An O atom (bonded to 3 In; 3.22 Å from the defect) at an O vacancy holding one H (charge +1; as H on metal; the missing O was bonded to 1 In and 3 Zn; nearest metals Zn at 1.9 Å, Zn at 2.3 Å, In at 2.6 Å, Zn at 2.9 Å and Ga at 3.2 Å) in amorphous InGaZnO4 generated with a cooling rate of 270 K/ps was studied in r2SCAN meta-GGA (remark: not checked against measurements; a learned potential made the glass; includes a lasting rearrangement of the glass; without the cell's charged background, about 0.2 eV higher per unit of positive charge; with the core hole its sign may differ), where its initial-state O 1s core-level binding energy shift relative to the O average in the defect-free film equals -0.13 eV and its initial-state ΔBE(O 1s) vs. the same atom without the defect equals -0.11 eV.